1. Cu2Ag5Co7 (P3m1), Ni-on-Co substitution (site 1 of 7), 14.3% Ni-doped: TASK density of states within about 0.4 eV of the Fermi level 0.624 states/eV per atom, spin polarisation near the Fermi level -60.24 %, net spin moment of the cell 12.08 μB, largest spin moment on one atom 2.024 μB
2. Pt5NiFe (Imm2): GGA-PBEsol volume 14 Å³/atom
3. ZnLiPO4 (I-4), Sn-on-P substitution, 1 out of 5: GGA-PBEsol net spin moment of the cell 1 μB, largest spin moment on one atom 0.154 μB
4. PdRh5Y6 (Cmmm), (010) surface, 7.2 Å thick: HSE (remark: doubtful: it includes the strain energy of another functional's geometry) surface energy 1.4 J/m2
5. NiPt2Hf (P4/mmm), Fe-on-Hf substitution, 1 out of 8: r2SCAN+rVV10 density of states within about 0.4 eV of the Fermi level 0.338 states/eV per atom, spin polarisation near the Fermi level -28.66 %, net spin moment of the cell 4.932 μB, largest spin moment on one atom 3.644 μB
6. KBH4 (P42/nmc), (001) surface, 16.3 Å film: DFT-LDA computed band gap 5.4 eV
7. Nb2Ta4C3 (P31m), neutral Ta self-interstitial, 27-atom host supercell, chemical potentials taken from the elemental phases: HSE (remark: doubtful: it includes the strain energy of another functional's geometry) formation energy 8.6 eV
8. MoAl2O6 (P42/mnm), (001) surface, 12.9 Å thick: r2SCAN-L computed smallest direct gap 1.432 eV
9. Zn6Cu6Mg (P6/mmm): GGA-PBEsol (remark: doubtful) density of states within about 0.4 eV of the Fermi level 0.298 states/eV per atom
10. InPd2Zr3 (P4/mmm), (110) surface, 6.6 Å thick: HSE density of states within about 0.2 eV of the Fermi level 0.687 states/eV per atom
11. Al2Fe (Fd-3m), neutral Al antisite on the Fe site, supercell size: 24 atoms: SCAN+rVV10 density of states within about 0.4 eV of the Fermi level 0.592 states/eV per atom
12. Ga2Te5 (I4/m), Pd-on-Te substitution (4-fold site), 1 out of 20: PBEsol+DMFT largest lasting moment of a d shell in the paramagnet 0.009 μB, largest instantaneous moment of a d shell 0.660 μB